Relaxed structures from a DFT study of interstitial O near the interface of amorphous Al2O3 on bixbyite In2O3(001)

They can include metastable forms and reference structures, such as a clean host or a free molecule. Learned potentials proposed many of the starting structures, and made any amorphous part.

A periodic cell (Al44In48O139, charge +1, net moment 1 μB), relaxed in r2SCAN:
231
Lattice="10.1571 0 0 0 10.1571 0 0 0 26.5713" pbc="T T T"
O 1.599 1.103 0.014
O 6.584 4.078 0.076
O 2.073 4.473 0.14
O 3.878 9.395 0.332
In 2.639 7.72 0.948
In 0.141 4.945 1.04
In 7.907 2.698 1.148
In 0.207 9.796 1.085
In 2.72 2.74 1.225
In 7.609 7.731 1.193
In 5.273 0.522 1.264
In 5.364 5.393 1.306
O 9.308 1.23 2.075
O 1.21 6.404 2.109
O 6.307 9.077 2.144
O 4.22 3.974 2.215
O 4.001 6.753 2.337
O 1.721 9.124 2.413
O 3.666 1.297 2.547
O 8.769 4.142 2.475
O 6.794 6.316 2.547
O 9.079 8.646 2.488
O 6.507 1.724 2.603
O 1.37 3.635 2.603
In 7.826 0.113 3.344
In 2.671 5.219 3.325
In 9.992 2.674 3.68
In 0.488 7.734 3.663
In 5.512 7.739 3.694
In 4.926 2.642 3.78
In 2.662 0.129 4.001
In 7.806 5.208 4.079
O 1.358 1.702 4.81
O 6.451 3.662 4.82
O 9.11 6.797 4.804
O 3.997 8.706 4.759
O 8.754 1.268 4.857
O 3.663 4.116 4.894
O 1.731 6.34 4.865
O 6.787 9.177 4.855
O 6.324 6.422 5.243
O 1.249 9.1 5.208
O 4.096 1.314 5.278
O 9.223 4.017 5.255
In 0.157 0.488 6.227
In 2.689 2.691 6.235
In 7.783 2.686 6.239
In 5.224 4.886 6.25
In 0.159 5.575 6.237
In 2.67 7.765 6.227
In 7.757 7.769 6.223
In 5.228 9.954 6.224
O 6.34 1.355 7.176
O 1.274 4.037 7.202
O 4.098 6.429 7.193
O 9.184 9.111 7.172
O 3.639 9.198 7.541
O 1.717 1.271 7.572
O 9.121 1.719 7.637
O 6.805 4.117 7.555
O 8.732 6.349 7.552
O 1.336 6.807 7.644
O 6.41 8.741 7.625
O 4.029 3.653 7.666
In 7.753 0.16 8.408
In 2.687 5.234 8.442
In 0.499 2.698 8.768
In 5.574 2.698 8.783
In 4.861 7.787 8.759
In 9.949 7.779 8.767
In 2.677 0.162 9.108
In 7.769 5.243 9.099
O 6.416 6.822 9.834
O 6.792 1.279 9.941
O 4.011 1.732 9.925
O 9.115 3.661 9.867
O 1.327 8.757 9.88
O 8.721 9.209 9.933
O 1.712 4.124 9.982
O 3.633 6.38 9.963
O 1.25 1.362 10.349
O 6.366 4.063 10.304
O 9.192 6.433 10.331
O 4.087 9.15 10.313
In 5.189 0.532 11.326
In 2.675 2.68 11.348
In 7.785 2.713 11.283
In 0.138 4.879 11.305
In 5.251 5.609 11.286
In 2.677 7.822 11.299
In 7.72 7.792 11.281
In 0.115 9.999 11.303
O 4.135 4.036 12.166
O 6.275 9.134 12.229
O 1.231 6.432 12.335
O 9.179 1.376 12.373
O 6.418 1.815 12.632
O 8.753 4.124 12.646
O 6.8 6.369 12.609
O 9.086 8.771 12.639
O 4.026 6.883 12.681
O 1.676 9.195 12.651
O 3.619 1.308 12.844
O 1.359 3.654 12.756
In 7.669 0.138 13.422
In 2.735 5.276 13.377
In 4.922 2.747 13.848
In 0.387 7.743 13.788
In 9.984 2.742 13.923
In 5.5 7.76 13.933
In 7.873 5.321 14.157
In 2.551 0.074 14.272
O 3.86 4.289 14.816
O 8.914 6.993 14.886
O 6.963 8.98 14.879
O 4.139 9.059 15.022
O 1.067 1.431 15.081
O 6.72 3.579 15.068
O 8.677 1.136 15.193
O 5.788 1.26 15.208
O 2.146 6.304 15.229
O 6.106 6.166 15.259
O 9.347 4.177 15.359
O 1.094 8.921 15.418
Al 7.249 2.011 15.78
Al 7.979 8.089 15.939
Al 4.757 0.169 16.097
Al 10.127 0.193 16.082
Al 5.999 4.735 16.227
O 3.335 1.199 16.31
Al 3.075 4.962 16.279
O 1.621 3.906 16.425
Al 1.706 7.355 16.621
Al 1.899 2.123 16.729
Al 0.072 4.798 16.737
O 9.125 9.07 16.91
O 4.624 4.093 17.132
O 0.169 6.533 17.206
O 7.027 7.629 17.347
O 7.441 4.877 17.373
O 0.595 1.124 17.52
O 7.313 2.074 17.55
O 2.939 6.195 17.612
O 5.573 9.932 17.586
O 1.473 8.57 17.951
Al 9.88 8.123 18.309
Al 7.998 3.493 18.407
O 9.769 3.983 18.357
Al 7.513 6.32 18.366
O 2.409 2.818 18.51
Al 4.14 3.213 18.569
Al 5.86 8.357 18.557
Al 6.519 0.838 18.708
O 4.158 8.096 19.022
Al 0.746 0.741 19.248
Al 3.54 6.335 19.337
Al 2.571 8.767 19.294
O 5.011 1.841 19.396
Al 1.074 3.597 19.435
O 6.11 6.576 19.364
O 8.851 6.931 19.387
O 6.851 9.416 19.587
O 9.775 9.534 19.577
O 2.443 0.306 19.726
O 6.903 3.916 19.707
O 4.221 4.59 19.657
O 7.717 1.46 20.031
O 2.063 7.297 20.137
O 0.266 2.191 20.196
O 1.815 4.764 20.551
Al 5.887 5.28 20.571
Al 8.291 9.861 20.604
Al 3.889 1.024 20.773
Al 6.45 2.552 20.89
O 4.182 6.246 21.219
Al 8.505 6.749 21.162
O 3.062 2.471 21.513
Al 3.596 4.286 21.473
Al 1.494 6.299 21.48
Al 9.245 2.284 21.592
O 5.508 1.201 21.73
O 7.236 5.687 21.719
O 8.1 8.386 21.721
O 3.622 9.494 21.748
O 5.4 3.938 21.768
O 9.149 0.556 22.034
O 9.95 6.091 21.955
O 7.722 2.966 22.091
Al 3.889 7.727 22.15
O 0.144 3.38 22.576
O 5.659 7.914 22.717
O 2.236 7.335 22.764
O 1.47 0.941 22.94
Al 1.84 2.801 22.866
Al 6.832 4.228 23.044
O 2.699 4.512 23.033
Al 2.9 10.119 23.213
Al 7.259 8.424 23.264
Al 10.143 0.074 23.411
Al 9.837 4.949 23.377
Al 5.718 1.16 23.464
O 4.676 7.829 23.851
O 10.151 8.556 23.965
O 6.977 10.062 23.977
O 4.122 0.814 24.148
O 6.102 2.736 24.137
O 8.288 4.691 24.144
O 5.94 5.413 24.154
O 0.78 5.8 24.519
O 7.875 7.343 24.471
Al 1.66 7.651 24.506
O 1.69 2.988 24.652
O 2.395 9.315 24.655
O 9.497 1.033 24.824
Al 2.326 4.755 24.922
Al 4.731 6.382 25.039
Al 7.4 5.746 25.334
Al 7.923 0.382 25.417
O 3.023 6.739 25.426
Al 9.377 7.757 25.436
O 4.205 4.553 25.466
Al 0.487 2.181 25.619
Al 5.369 3.14 25.669
Al 3.211 0.394 25.753
O 5.979 6.711 26.335
O 0.817 8.03 26.326
O 8.551 9.151 26.344
O 4.231 1.946 26.447
O 6.892 1.274 26.472
O 9.634 3.233 26.555
O 8.751 6.317 26.559

A periodic cell (Al44In48O139, charge +2), relaxed in r2SCAN:
231
Lattice="10.1571 0 0 0 10.1571 0 0 0 26.5713" pbc="T T T"
O 6.475 4.015 0.147
O 1.977 4.484 0.299
O 3.88 9.456 0.362
In 2.667 7.772 1
In 7.886 2.697 1.126
In 0.075 4.973 1.097
In 0.214 9.845 1.078
In 7.616 7.765 1.171
In 5.298 0.558 1.266
In 2.701 2.747 1.286
In 5.386 5.401 1.345
O 9.313 1.258 2.087
O 1.194 6.437 2.144
O 6.314 9.094 2.148
O 4.193 4.008 2.253
O 4.015 6.776 2.363
O 1.716 9.171 2.427
O 8.741 4.145 2.482
O 9.082 8.674 2.48
O 3.675 1.313 2.568
O 6.511 1.74 2.624
O 6.82 6.351 2.558
O 1.362 3.639 2.694
In 7.827 0.125 3.341
In 2.664 5.241 3.339
In 9.97 2.675 3.7
In 0.477 7.768 3.67
In 5.523 7.762 3.697
In 4.927 2.662 3.79
In 2.667 0.145 4.016
In 7.801 5.226 4.089
O 1.352 1.705 4.832
O 6.449 3.677 4.834
O 9.11 6.814 4.816
O 4.003 8.722 4.772
O 8.747 1.27 4.875
O 3.661 4.135 4.92
O 1.729 6.36 4.882
O 6.793 9.192 4.867
O 1.249 9.11 5.224
O 4.099 1.331 5.295
O 9.212 4.029 5.269
O 6.322 6.437 5.255
In 0.154 0.493 6.235
In 2.687 2.704 6.237
In 7.779 2.694 6.244
In 0.16 5.585 6.234
In 2.674 7.775 6.229
In 7.756 7.779 6.226
In 5.23 9.963 6.224
In 5.222 4.899 6.253
O 6.34 1.36 7.19
O 1.269 4.046 7.209
O 4.098 6.438 7.204
O 9.186 9.117 7.191
O 1.718 1.278 7.583
O 9.117 1.723 7.648
O 6.799 4.122 7.564
O 8.734 6.357 7.561
O 6.414 8.749 7.637
O 3.643 9.203 7.552
O 4.025 3.661 7.681
O 1.339 6.815 7.654
In 7.755 0.163 8.411
In 2.684 5.24 8.438
In 0.5 2.701 8.764
In 5.57 2.7 8.779
In 4.865 7.79 8.755
In 9.952 7.779 8.768
In 2.68 0.163 9.106
In 7.769 5.245 9.094
O 6.417 6.824 9.844
O 6.79 1.274 9.947
O 4.018 1.728 9.93
O 9.116 3.664 9.863
O 1.329 8.757 9.891
O 8.723 9.212 9.949
O 1.716 4.124 9.985
O 3.635 6.379 9.966
O 6.368 4.061 10.306
O 9.189 6.436 10.338
O 4.091 9.149 10.323
O 1.254 1.36 10.356
In 5.194 0.528 11.324
In 2.68 2.678 11.339
In 7.785 2.708 11.267
In 0.14 4.877 11.292
In 5.245 5.603 11.272
In 2.683 7.817 11.292
In 7.727 7.79 11.279
In 0.126 9.993 11.303
O 4.142 4.028 12.164
O 6.284 9.13 12.241
O 1.235 6.427 12.329
O 9.18 1.363 12.364
O 6.427 1.811 12.634
O 8.75 4.114 12.626
O 6.792 6.37 12.614
O 1.359 3.647 12.748
O 4.026 6.874 12.679
O 9.1 8.757 12.655
O 1.688 9.189 12.666
O 3.63 1.302 12.845
In 7.679 0.138 13.417
In 2.733 5.265 13.36
In 4.924 2.737 13.847
In 0.432 7.742 13.789
In 9.993 2.719 13.892
In 5.498 7.754 13.919
In 7.856 5.297 14.128
In 2.576 0.065 14.275
O 3.839 4.273 14.801
O 8.914 7 14.864
O 6.992 8.95 14.874
O 4.158 9.04 15.016
O 1.072 1.405 15.064
O 6.695 3.567 15.078
O 8.684 1.129 15.19
O 5.817 1.214 15.195
O 2.129 6.298 15.218
O 9.312 4.155 15.304
O 6.118 6.161 15.256
O 1.108 8.896 15.463
Al 7.256 2.002 15.779
Al 8.002 8.084 15.965
Al 4.776 0.139 16.102
Al 10.134 0.193 16.075
O 3.359 1.19 16.279
Al 6.013 4.741 16.251
Al 3.047 4.942 16.261
O 1.591 3.876 16.37
Al 1.648 7.317 16.63
Al 1.909 2.102 16.703
Al 0.038 4.759 16.677
O 9.129 9.09 16.922
O 4.611 4.106 17.109
O 0.07 6.502 17.103
O 7.448 4.872 17.383
O 7.073 7.603 17.361
O 0.623 1.096 17.511
O 7.296 2.065 17.547
O 2.825 6.136 17.623
O 5.587 9.887 17.587
O 1.441 8.434 18.057
O 9.752 3.954 18.281
O 2.417 2.81 18.446
Al 7.994 3.472 18.406
Al 7.607 6.312 18.392
Al 9.834 8.208 18.369
Al 4.152 3.174 18.525
Al 5.877 8.302 18.588
Al 6.516 0.818 18.712
O 4.162 8.006 19.001
Al 0.769 0.783 19.257
Al 1.08 3.656 19.322
Al 2.619 8.765 19.302
O 5.013 1.814 19.358
Al 3.314 6.156 19.387
O 6.239 6.61 19.408
O 8.936 6.962 19.424
O 4.263 4.513 19.639
O 6.854 9.418 19.602
O 9.766 9.598 19.59
O 2.468 0.32 19.675
O 6.957 3.942 19.733
O 7.73 1.478 20.027
O 1.816 5.038 20.146
O 0.311 2.265 20.173
O 2.274 7.462 20.469
Al 5.948 5.332 20.585
Al 8.284 9.882 20.641
Al 3.918 1.056 20.755
Al 6.507 2.58 20.913
O 4.267 6.186 21.166
Al 8.603 6.802 21.229
Al 3.743 4.254 21.431
O 3.098 2.514 21.497
Al 9.274 2.315 21.573
O 5.533 1.253 21.725
O 7.314 5.717 21.744
Al 1.66 6.144 21.69
O 3.63 9.603 21.718
O 5.478 3.961 21.79
Al 3.759 7.781 21.806
O 8.066 8.417 21.764
O 9.212 0.588 22.008
O 10.053 6.12 22.017
O 7.759 2.973 22.12
O 0.139 3.417 22.548
O 2.48 4.683 22.63
O 5.423 7.963 22.725
Al 1.832 2.887 22.817
O 2.455 7.329 22.918
O 1.515 1.016 22.985
Al 6.9 4.254 23.092
Al 2.955 0.028 23.224
Al 7.091 8.421 23.267
Al 0.023 0.122 23.406
Al 9.907 4.971 23.431
Al 5.756 1.228 23.467
O 6.992 10.111 23.932
O 0.125 8.606 23.968
O 4.155 0.91 24.147
O 6.033 5.498 24.119
O 6.135 2.794 24.164
O 8.358 4.722 24.18
O 5.104 7.997 24.15
O 7.95 7.419 24.414
O 1.699 3.176 24.607
O 0.842 5.863 24.569
Al 1.77 7.711 24.567
O 2.494 9.366 24.673
O 9.521 1.088 24.798
Al 4.763 6.349 25.038
Al 2.305 4.876 25.188
O 4.122 4.573 25.348
Al 7.449 5.869 25.266
Al 7.949 0.397 25.384
Al 9.443 7.809 25.411
Al 0.508 2.272 25.583
Al 5.275 3.223 25.635
O 3.064 6.763 25.55
Al 3.25 0.47 25.773
O 0.868 8.093 26.338
O 8.601 9.18 26.317
O 6.026 6.686 26.352
O 1.611 1.18 26.546
O 6.924 1.217 26.492
O 4.217 1.992 26.464
O 9.611 3.26 26.547
O 8.782 6.374 26.533

A periodic cell (Al44In48O139, charge +2), relaxed in r2SCAN:
231
Lattice="10.1571 0 0 0 10.1571 0 0 0 26.5713" pbc="T T T"
O 8.759 6.38 0.006
O 6.494 4.079 0.101
O 1.968 4.472 0.31
O 3.893 9.458 0.366
In 2.667 7.779 0.994
In 7.884 2.74 1.14
In 0.085 4.979 1.119
In 0.228 9.868 1.101
In 7.624 7.79 1.193
In 5.31 0.578 1.267
In 2.72 2.763 1.299
In 5.371 5.447 1.307
O 9.32 1.278 2.097
O 1.204 6.451 2.148
O 4.218 4.031 2.244
O 6.318 9.115 2.153
O 4.013 6.796 2.359
O 1.729 9.182 2.43
O 8.744 4.164 2.497
O 6.807 6.364 2.545
O 9.092 8.694 2.497
O 3.688 1.324 2.572
O 6.519 1.763 2.628
O 1.375 3.651 2.711
In 2.673 5.254 3.344
In 7.834 0.147 3.35
In 9.981 2.688 3.712
In 0.486 7.776 3.678
In 5.524 7.776 3.698
In 4.935 2.681 3.792
In 2.675 0.156 4.023
In 7.797 5.241 4.091
O 1.359 1.709 4.839
O 6.456 3.689 4.841
O 9.112 6.822 4.815
O 4.006 8.731 4.775
O 8.754 1.284 4.884
O 3.669 4.145 4.919
O 1.734 6.368 4.888
O 6.797 9.204 4.868
O 1.256 9.117 5.228
O 4.109 1.343 5.296
O 9.213 4.041 5.274
O 6.323 6.449 5.252
In 0.161 0.5 6.24
In 2.692 2.712 6.239
In 0.164 5.593 6.237
In 2.677 7.782 6.234
In 7.761 7.788 6.226
In 5.234 9.972 6.228
In 7.785 2.705 6.25
In 5.227 4.908 6.257
O 6.346 1.368 7.192
O 1.273 4.051 7.21
O 4.102 6.445 7.205
O 9.191 9.123 7.193
O 1.724 1.284 7.587
O 6.801 4.13 7.567
O 8.736 6.364 7.561
O 6.418 8.755 7.638
O 3.648 9.21 7.554
O 9.121 1.728 7.653
O 4.029 3.668 7.683
O 1.342 6.82 7.658
In 7.76 0.168 8.412
In 2.686 5.244 8.439
In 0.506 2.705 8.766
In 5.572 2.705 8.78
In 4.87 7.795 8.757
In 9.954 7.783 8.769
In 2.682 0.166 9.108
In 7.772 5.249 9.095
O 6.419 6.825 9.844
O 6.792 1.275 9.948
O 4.02 1.73 9.931
O 9.118 3.666 9.863
O 1.331 8.76 9.891
O 1.72 4.126 9.987
O 3.638 6.381 9.966
O 8.725 9.214 9.95
O 6.37 4.063 10.308
O 9.191 6.438 10.339
O 4.092 9.149 10.324
O 1.255 1.362 10.359
In 5.196 0.527 11.323
In 2.681 2.677 11.341
In 7.787 2.708 11.267
In 0.141 4.877 11.292
In 5.246 5.602 11.271
In 2.684 7.816 11.291
In 7.728 7.79 11.278
In 0.128 9.993 11.304
O 4.144 4.026 12.167
O 6.285 9.128 12.24
O 1.238 6.425 12.323
O 9.181 1.362 12.366
O 6.429 1.809 12.633
O 8.751 4.113 12.625
O 6.793 6.369 12.612
O 4.026 6.871 12.678
O 9.101 8.756 12.655
O 1.688 9.184 12.666
O 3.629 1.298 12.844
O 1.361 3.644 12.751
In 7.68 0.135 13.417
In 2.735 5.262 13.359
In 4.923 2.731 13.845
In 0.43 7.733 13.785
In 9.993 2.715 13.892
In 5.499 7.75 13.916
In 7.851 5.292 14.127
In 2.576 0.058 14.274
O 3.844 4.27 14.806
O 8.91 6.995 14.859
O 6.99 8.948 14.873
O 4.156 9.029 15.014
O 1.069 1.398 15.065
O 6.688 3.558 15.076
O 8.683 1.123 15.193
O 5.816 1.203 15.189
O 6.112 6.153 15.25
O 2.107 6.282 15.209
O 9.308 4.152 15.299
O 1.106 8.886 15.461
Al 7.252 1.994 15.776
Al 8.002 8.079 15.959
Al 4.777 0.128 16.098
Al 10.135 0.183 16.077
Al 5.997 4.732 16.243
O 3.359 1.177 16.268
Al 3.036 4.929 16.258
O 1.583 3.863 16.377
Al 1.641 7.309 16.621
Al 1.912 2.087 16.7
Al 0.031 4.754 16.673
O 9.127 9.082 16.921
O 4.604 4.099 17.123
O 0.062 6.497 17.108
O 7.434 4.864 17.373
O 7.067 7.597 17.352
O 0.636 1.076 17.515
O 7.287 2.055 17.544
O 2.812 6.124 17.605
O 5.58 9.886 17.59
O 1.441 8.429 18.049
O 9.733 3.932 18.264
O 2.421 2.786 18.447
Al 7.976 3.467 18.398
Al 7.599 6.303 18.379
Al 9.835 8.189 18.362
Al 4.149 3.172 18.542
Al 5.875 8.293 18.581
Al 6.518 0.809 18.709
O 4.155 7.974 18.94
Al 0.786 0.762 19.262
Al 1.062 3.632 19.291
Al 2.633 8.746 19.283
O 5.02 1.812 19.377
Al 3.308 6.161 19.362
O 6.239 6.602 19.405
O 8.924 6.951 19.419
O 6.862 9.409 19.591
O 9.775 9.581 19.586
O 2.486 0.291 19.703
O 6.935 3.932 19.724
O 4.234 4.526 19.656
O 7.736 1.469 20.026
O 1.757 5.035 20.091
O 0.316 2.248 20.167
O 2.272 7.426 20.436
Al 5.936 5.336 20.593
Al 8.296 9.882 20.626
Al 3.941 1.022 20.77
Al 6.502 2.569 20.908
O 4.293 6.215 21.194
Al 8.558 6.776 21.213
Al 3.749 4.235 21.444
O 3.119 2.489 21.508
Al 9.275 2.304 21.564
Al 1.558 6.087 21.62
O 5.55 1.226 21.739
O 3.679 9.524 21.748
O 5.474 3.946 21.787
O 7.278 5.715 21.754
O 8.063 8.41 21.75
Al 3.601 7.713 21.88
O 9.24 0.577 22.002
O 9.979 6.056 22
O 7.761 2.968 22.107
O 0.136 3.387 22.562
O 2.447 4.677 22.575
Al 1.834 2.875 22.813
O 2.193 7.309 22.856
O 1.556 1.005 22.985
Al 6.907 4.244 23.086
Al 2.998 0.021 23.23
Al 7.306 8.518 23.336
Al 0.047 0.151 23.423
Al 9.887 4.943 23.448
Al 5.807 1.204 23.481
O 4.642 7.508 23.462
O 5.543 8.552 23.609
O 7.181 0.067 23.935
O 0.072 8.645 24.008
O 6.052 5.485 24.112
O 4.194 0.894 24.17
O 6.137 2.792 24.157
O 8.349 4.689 24.199
O 7.995 7.382 24.442
O 1.718 3.186 24.602
O 0.796 5.841 24.601
Al 1.719 7.708 24.559
O 2.527 9.333 24.657
O 9.59 1.129 24.826
Al 4.72 6.291 24.974
Al 2.286 4.884 25.21
O 4.103 4.558 25.311
Al 7.436 5.838 25.291
Al 8.031 0.47 25.436
O 3.037 6.747 25.509
Al 9.446 7.807 25.461
Al 0.547 2.309 25.616
Al 5.279 3.234 25.621
Al 3.26 0.466 25.777
O 5.964 6.731 26.278
O 0.878 8.094 26.346
O 8.617 9.204 26.345
O 6.946 1.257 26.509
O 4.237 2.001 26.471
O 1.641 1.189 26.558
O 9.617 3.272 26.568

A periodic cell (Al44In48O139, charge +2), relaxed in r2SCAN:
231
Lattice="10.1571 0 0 0 10.1571 0 0 0 26.5713" pbc="T T T"
O 6.527 4.071 0.08
O 2.011 4.492 0.18
O 3.882 9.437 0.341
In 2.658 7.756 0.961
In 7.891 2.713 1.125
In 0.109 4.973 1.061
In 0.21 9.83 1.079
In 2.713 2.761 1.239
In 7.61 7.76 1.183
In 5.288 0.553 1.256
In 5.372 5.417 1.311
O 9.31 1.258 2.072
O 1.206 6.429 2.121
O 6.309 9.098 2.145
O 4.205 4.007 2.218
O 4.006 6.778 2.343
O 1.721 9.157 2.412
O 3.672 1.32 2.547
O 8.754 4.154 2.468
O 6.802 6.343 2.546
O 9.081 8.672 2.485
O 6.51 1.749 2.606
O 1.365 3.652 2.628
In 7.826 0.132 3.336
In 2.67 5.242 3.325
In 9.983 2.684 3.676
In 0.484 7.762 3.66
In 5.517 7.761 3.691
In 4.926 2.665 3.774
In 2.667 0.148 3.997
In 7.804 5.227 4.075
O 1.357 1.716 4.81
O 6.451 3.679 4.822
O 9.112 6.813 4.805
O 4.001 8.724 4.761
O 8.754 1.279 4.86
O 3.663 4.135 4.897
O 1.731 6.36 4.867
O 6.792 9.195 4.859
O 6.325 6.439 5.244
O 1.252 9.116 5.21
O 4.101 1.333 5.279
O 9.22 4.031 5.252
In 0.157 0.5 6.221
In 2.69 2.705 6.226
In 7.784 2.698 6.232
In 5.226 4.901 6.243
In 0.161 5.586 6.226
In 2.674 7.779 6.221
In 7.759 7.782 6.217
In 5.231 9.966 6.217
O 6.344 1.363 7.181
O 1.273 4.048 7.2
O 4.1 6.44 7.193
O 9.189 9.122 7.181
O 3.646 9.206 7.543
O 1.721 1.281 7.571
O 9.12 1.728 7.638
O 6.804 4.126 7.555
O 8.736 6.36 7.554
O 1.341 6.817 7.643
O 6.416 8.751 7.629
O 4.03 3.663 7.667
In 7.759 0.167 8.402
In 2.687 5.242 8.43
In 4.867 7.792 8.749
In 0.503 2.704 8.758
In 5.575 2.704 8.772
In 9.954 7.783 8.76
In 2.683 0.167 9.098
In 7.773 5.247 9.089
O 6.418 6.825 9.84
O 6.795 1.277 9.942
O 4.021 1.732 9.923
O 9.12 3.666 9.864
O 1.331 8.76 9.883
O 8.725 9.214 9.941
O 1.719 4.128 9.979
O 3.637 6.382 9.959
O 1.257 1.365 10.348
O 6.372 4.063 10.302
O 9.193 6.438 10.334
O 4.093 9.151 10.315
In 5.196 0.53 11.318
In 2.683 2.682 11.337
In 7.788 2.711 11.268
In 0.145 4.88 11.293
In 5.248 5.604 11.27
In 2.683 7.82 11.289
In 7.726 7.793 11.273
In 0.128 9.999 11.297
O 4.146 4.03 12.166
O 6.285 9.132 12.239
O 1.237 6.43 12.336
O 9.185 1.369 12.365
O 6.429 1.811 12.633
O 8.756 4.117 12.634
O 6.796 6.372 12.615
O 9.096 8.761 12.646
O 1.364 3.651 12.748
O 4.029 6.875 12.674
O 1.688 9.195 12.655
O 3.633 1.303 12.839
In 7.683 0.141 13.416
In 2.74 5.267 13.368
In 4.926 2.732 13.849
In 0.42 7.75 13.782
In 9.998 2.728 13.903
In 5.497 7.756 13.917
In 7.866 5.302 14.135
In 2.573 0.07 14.271
O 3.85 4.268 14.808
O 8.909 7.008 14.875
O 6.988 8.954 14.873
O 4.156 9.038 15.018
O 1.071 1.414 15.066
O 6.708 3.562 15.079
O 8.686 1.126 15.192
O 5.819 1.209 15.202
O 2.166 6.303 15.227
O 9.333 4.175 15.324
O 6.121 6.155 15.253
O 1.105 8.904 15.437
Al 7.26 1.996 15.786
Al 7.988 8.089 15.975
Al 4.768 0.138 16.107
Al 10.139 0.188 16.08
Al 6.019 4.732 16.248
O 3.355 1.191 16.26
Al 3.061 4.943 16.273
O 1.604 3.88 16.384
Al 1.688 7.337 16.626
Al 1.917 2.106 16.709
Al 0.06 4.771 16.708
O 9.129 9.078 16.923
O 4.621 4.107 17.118
O 0.112 6.523 17.12
O 7.451 4.873 17.385
O 7.027 7.609 17.358
O 0.629 1.104 17.512
O 7.305 2.066 17.552
O 2.824 6.124 17.64
O 5.559 9.901 17.609
O 1.472 8.51 17.995
O 9.774 3.966 18.317
Al 9.877 8.161 18.344
Al 8.005 3.476 18.417
Al 7.561 6.317 18.389
O 2.44 2.809 18.463
Al 4.166 3.216 18.561
Al 5.848 8.313 18.609
Al 6.516 0.824 18.718
O 4.133 7.994 19.015
Al 0.775 0.748 19.249
Al 2.582 8.734 19.346
O 5.026 1.845 19.393
Al 1.095 3.604 19.372
Al 3.348 6.234 19.398
O 6.214 6.618 19.434
O 8.919 6.931 19.385
O 4.286 4.589 19.645
O 6.851 9.419 19.604
O 9.78 9.563 19.574
O 2.468 0.299 19.717
O 6.936 3.932 19.725
O 7.736 1.474 20.027
O 0.297 2.213 20.174
O 1.891 4.847 20.346
O 2.054 7.325 20.265
Al 5.911 5.311 20.586
Al 8.303 9.863 20.612
Al 3.905 1.03 20.781
Al 6.461 2.565 20.899
O 4.175 6.229 21.24
Al 8.585 6.745 21.175
Al 3.644 4.288 21.441
O 3.08 2.506 21.511
Al 9.238 2.287 21.557
Al 1.613 6.192 21.631
O 5.518 1.22 21.732
O 7.298 5.677 21.728
O 8.143 8.38 21.717
O 3.644 9.52 21.748
O 5.421 3.957 21.78
O 9.174 0.565 22.019
O 10.014 6.064 21.973
O 7.725 2.954 22.104
Al 3.901 7.746 22.143
O 0.123 3.384 22.54
O 5.681 7.922 22.692
Al 1.812 2.838 22.819
O 2.514 4.671 22.829
O 2.279 7.391 22.828
O 1.494 0.974 22.941
Al 6.865 4.227 23.069
Al 2.921 10.138 23.221
Al 7.281 8.432 23.252
Al 0.006 0.105 23.408
Al 9.861 4.947 23.398
Al 5.743 1.176 23.469
O 4.713 7.831 23.837
O 0.025 8.593 23.98
O 7.005 10.074 23.962
O 4.145 0.838 24.148
O 6.112 2.753 24.145
O 6.004 5.452 24.123
O 8.322 4.681 24.17
O 7.917 7.361 24.455
Al 1.689 7.704 24.536
O 1.692 3.087 24.603
O 0.771 5.848 24.552
O 2.409 9.365 24.678
O 9.517 1.07 24.813
Al 2.299 4.835 24.997
Al 4.742 6.351 25.009
Al 7.416 5.783 25.309
Al 7.951 0.39 25.409
O 4.135 4.564 25.364
Al 9.407 7.764 25.437
O 3.038 6.766 25.451
Al 0.504 2.238 25.595
Al 5.302 3.206 25.627
Al 3.229 0.444 25.761
O 5.983 6.71 26.319
O 0.84 8.057 26.336
O 8.581 9.161 26.336
O 4.226 1.983 26.444
O 6.921 1.243 26.488
O 9.627 3.261 26.543
O 1.609 1.162 26.567
O 8.754 6.338 26.562
